{"formula": "Co12 Si7 Zr2", "sg": "P-6, no. 174", "case": "In_Si defect (site 1 of 3), 1 out of 14", "xc": "PBEsol", "net spin moment of the cell [μB]": 0.905, "largest spin moment on one atom [μB]": 0.069}
{"formula": "Al6PAs3Sb2", "sg": "P3m1", "case": "neutral Al vacancy (site 6 of 6), 48-atom cell", "xc": "SOGGA", "remark": "doubtful: the moment doesn't fit the electron count, so bands are partly filled on this k-mesh", "net spin moment of the cell [μB]": 0.519, "largest spin moment on one atom [μB]": 0.034}
{"formula": "cubic potassium tantalum oxide", "case": "Mo_Ta defect, 1 out of 8", "xc": "BEEF-vdW", "remark": "doubtful", "net spin moment of the cell [μB]": 0.332, "largest spin moment on one atom [μB]": 0.226}
{"formula": "monoclinic lanthanum orthoniobate", "case": "Sr_La defect, 1 out of 4", "xc": "PBEsol", "net spin moment of the cell [μB]": 0.959, "largest spin moment on one atom [μB]": 0.063}